DFT results

Formula; Case; Theory; Remark; Result
subsurface interstitial C under the Al-terminated θ-CuAl2(001) surface; 1.4 C atoms/nm², most stable site 2.15 to 4.3 Å deep; RPBE on rescaled rev-vdW-DF2 geometries; the same calculation in rev-vdW-DF2 missed its lab check on pure metals; "reaction energy for CH4(g) → C(absorbed) + 2 H2(g) (negative if exothermic) 2.93 eV; energy difference ΔE with respect to C at the surface adsorption site 0.53 eV"
gas-phase reaction Sn(nPr)4 → SnH(nPr)3 + propene; -; transition-state theory on CCSD(T)//PBE0-D3(BJ); not checked against measurements; "log10 k_uni (s⁻¹) in the high-pressure limit at 200 °C -20.2; log10 k_uni (s⁻¹) in the high-pressure limit at 300 °C -14.2; log10 k_uni (s⁻¹) in the high-pressure limit at 400 °C -10.0"
amorphous In-Ga-O with In:Ga = 3:1; "O atom (bonded to 4 In; 3.74 Å from the defect) at an O vacancy holding one H (charge +1; as H on metal; the missing O was bonded to 1 In and 2 Ga; nearest metals Ga at 1.7 Å, In at 2.2 Å, Ga at 2.4 Å, Ga at 2.7 Å and Ga at 3.5 Å)"; LAK on r²SCAN geometries; "such values missed their lab check; a learned potential made the glass"; ¹⁷O NMR quadrupolar coupling parameter C_Q 3.55 MHz
native oxide of molybdenum, modeled as amorphous MoO3 with 4.1 OH per nm²; HfCl4 adsorbed, cell footprint 1.46 nm²; rev-vdW-DF2//r²SCAN+rVV10; "not checked against measurements; one patch of a glass that a learned potential made"; energy of molecular adsorption, with negative values meaning bound -0.85 eV
a-Al2O3 with an OH site density of 7.2 sites/nm²; "bis(ethylcyclopentadienyl)ruthenium adsorbed on a full inhibitor layer of aniline (bound by aniline + OH* → C6H6N* + H2O; 4.5 per nm²), less one molecule per cell,, cell footprint 1.11 nm²"; optB88-vdW//r²SCAN+rVV10; "not checked against measurements; crowded by its periodic images; one patch of a glass that a learned potential made; the slab has a lower form"; energy of molecular adsorption, with negative values meaning bound -0.96 eV
a shorted capacitor of wurtzite Al0.67Sc0.33N (0001) between C-ended TaC(111) electrodes; 8 cation planes thick, ordered alloy with zigzag chains of the rarer cation, rock-salt TaC strained to fit the film, abrupt single-domain model, at the interface that the polarization points toward; r²SCAN+rVV10; not checked against measurements; "number of contacts per unit area between film Sc and electrode Ta atoms 10.9 per nm²; minimum Sc(film)–Ta(electrode) interatomic distance d_min 3.63 angstrom; avg. contact length, film Sc to electrode Ta 3.64 angstrom"
unsaturated bond on a Si atom bonded to three C atoms, close to the interface of Al2O3 on 4H-SiC(0001); 0.8 Å into the 4H-SiC from interface 1, the Si face, (0001), of 4H-SiC against Al2O3, total charge 0, reaction: Si• + HF → Si-F + H; r²SCAN + harmonic transition-state theory; "one path at one site in one model; a route with other bond changes is lower; only H's modes are counted, with one too many at the saddle; no tunnelling; not checked against measurements"; "factor by which the forward reaction is faster with hydrogen than with deuterium at 125 °C 2.5; factor by which the forward reaction is faster with hydrogen than with deuterium at 400 °C 1.5; hydrogen-to-deuterium isotope effect on the backward reaction rate at 125 °C 0.9; hydrogen-to-deuterium isotope effect on the backward reaction rate at 400 °C 0.9"
the gas-phase reaction [PbH2]2 → 2 PbH2; -; a collision-limit estimate on r²SCAN-D4//PBE0-D3(BJ); not checked against measurements; "upper bound on log10(k∞/s⁻¹) at 200 °C 0.4; upper bound on log10(k∞/s⁻¹) at 300 °C 3.2; upper bound on log10(k∞/s⁻¹) at 400 °C 5.2"
polar Pca2₁ Hf0.5Zr0.5O2 containing Bi on 12.5% of cation sites together with compensating O-site vacancies on 3.12% of O sites; cell and ions relaxed to zero stress, single Hf14Zr14Bi4O62 SQS cell; DFT-r2SCAN; not checked against measurements; "polycrystalline bulk modulus in the Hill approximation 168 GPa; Hill shear modulus, G_H 80 GPa"
the reaction SiN(C(CH3)(NCH3))(CH3)* → Me-amd* + Si* on Si-terminated IrSi(011) (axes b < a < c); Me-amd: N,N'-dimethylacetamidinate; rev-vdW-DF2; -; "d(N–Si) at the transition state for the bond being cleaved 2.29 angstrom; magnitude of the TS imaginary frequency with the slab atoms held fixed 86 cm^-1; net Bader charge of the adsorbate at the transition state 0.06 e; ZPVE correction to the forward barrier height -0.06 eV"
reaction cyclo[CH(SiI3)CHCHCHCH]* → cyclo[CH(SiI2)CHCHCHCH]* + I* on Si-terminated C49-TiSi2(021) (axes a < c < b); -; rev-vdW-DF2; -; "d(I–Si) at the transition state for the bond being cleaved 2.94 angstrom; magnitude of the TS imaginary frequency with the slab atoms held fixed 27 cm^-1; net Bader charge of the adsorbate at the transition state -1.30 e; ZPVE correction to the forward barrier height -0.03 eV"
SrTiO3–SrZrO3 perovskite superlattice with (001) orientation; 1 and 1 cation planes in turn, stress-free, space group Pc, pseudocubic axes a ≤ b, single domain at 0 K and fixed strain; r²SCAN+rVV10 with PBEsol's Born charges and ε∞; "this method missed its lab check; the cell is polar, so this may be a frozen ferroelectric's response; omits the quantum motion that keeps real SrTiO3 non-polar"; "relative permittivity perpendicular to the layers, evaluated between ±1 MV/cm 50.2; polarization induced by 1 MV/cm (normal to the layers, in the stiffer sense) 4.32 μC/cm²; energy density stored at 1 MV/cm (normal to the layers, in the stiffer sense) 2.15 J/cm³; polarization induced by 1 MV/cm (normal to the layers, in the softer sense) 4.39 μC/cm²; energy density stored at 1 MV/cm (normal to the layers, in the softer sense) 2.17 J/cm³"